Task: estimate the r2SCAN+rVV10 result for Tl$_{3}$PaPu$_{2}$Te$_{6}$ (No. 12).
Answer: n(Tl 6s) per atom summed over filled states 1.9, normalized first moment of the occupied Tl 6s projected density of states about E$_{F}$ -5.65 eV, n(Tl 6p) per atom summed over filled states 1.0, n(Pa 6d) per atom summed over filled states 2.5, n(Pa 5f) per atom summed over filled states 1.8 and normalized first moment of the occupied Pa 5f projected density of states about E$_{F}$ -1.00 eV

Q: What does DFT-r2SCAN give for Ba$_{2}$CaPtO$_{6}$ (No. 225)?
A: The ⟨q$_{Bader}$⟩(Ba) is 1.60 e, the ⟨q$_{Bader}$⟩(Ca) is 1.56 e, the ⟨q$_{Bader}$⟩(Pt) is 1.99 e and the ⟨q$_{Bader}$⟩(O) is -1.13 e.

Q: What does r2SCAN+rVV10 give for C$_{15}$H$_{6}$CuN$_{7}$S (No. 31)?
A: The energy separation ΔE to the next valence band is 0.00 eV.

Task: estimate the DFT-r2SCAN result for Rb$_{3}$WO$_{3}$F$_{3}$ (No. 146).
Answer: effective mass of conduction electrons within the a–b plane 3.0 m_0 and electron effective mass along c 7.1 m_0

Q: What does DFT-r2SCAN give for Ta$_{8}$Au (No. 139)?
A: The B$_{0}$ is 208 GPa.

Q: What does DFT-r2SCAN give for V$_{4}$MoRu (No. 123)?
A: The second-order elastic constant C$_{11}$ is 417 GPa, the second-order elastic constant C$_{12}$ is 150 GPa, the second-order elastic constant C$_{13}$ is 149 GPa, the second-order elastic constant C$_{33}$ is 405 GPa, the second-order elastic constant C$_{44}$ is 67.2 GPa and the second-order elastic constant C$_{66}$ is 77.1 GPa.

Task: estimate the r2SCAN+rVV10 result for RbCmPo$_{2}$ (No. 166).
Answer: electron effective mass m* 0.68 m_0

Task: estimate the DFT-r2SCAN result for Mg$_{6}$Ga$_{5}$Al (No. 71).
Answer: hyperbolic bandwidth 0.00 eV and absorptive part ε$_{2}$ of the interband dielectric function averaged from 800 to 2500 nm 37

Task: estimate the r2SCAN+rVV10 result for T-type Yb$_{2}$S$_{3}$.
Answer: ⟨q$_{Bader}$⟩(Yb) 1.87 e and ⟨q$_{Bader}$⟩(S) -1.25 e

Q: What does r2SCAN+rVV10 give for AgNpBr$_{6}$ (No. 12)?
A: The electron effective mass m$_{e}$* at 2° to [101] is 3.8 m_0, the electron m* (∥ b) is 4.2 m_0 and the electron effective mass m$_{e}$* at 2° to [10$\bar{1}$] is 27 m_0.

Task: estimate the DFT-HSE06 result for K$_{2}$Zn$_{2}$TeO$_{6}$ (No. 12).
Answer: calculated energy gap 4.0 eV

Q: What does DFT-r2SCAN give for Sr$_{12}$Au$_{6}$Sn (No. 204)?
A: The G is 8.8 GPa, the Young's modulus E is 23.6 GPa, the Poisson's ratio is 0.34, the density is 5.76 g/cm^3, the B is 24.2 GPa and the universal elastic anisotropy index is 0.87.

Task: estimate the r2SCAN+rVV10 shifted to the HSE06 gap result for K5CuPoO2 (P4/mmm).
Answer: RI at 589 nm (polarization ⊥ c) 1.90 and index of refraction for c-polarized light (589 nm) 1.97

Task: estimate the DFT-r2SCAN result for Ta$_{4}$WMn (No. 123).
Answer: CIE 1976 lightness 80, CIELAB a* -1, CIELAB b* 1 and C*$_{ab}$ 1

Q: What does r2SCAN+rVV10 give for C$_{16}$H$_{13}$IOSe (No. 2)?
A: The formation energy per atom is 0.0 eV atom⁻¹.

Task: estimate the r2SCAN shifted to the HSE06 gap result for KBe$_{2}$B$_{3}$O$_{7}$ (No. 15).
Answer: n$_{∞}$ 1.56, electronic contribution to the dielectric constant 2.42, refractive index at 589 nm 1.57, optical birefringence (λ → ∞) 0.073, refractive-index anisotropy at 589 nm 0.075 and Abbe value 84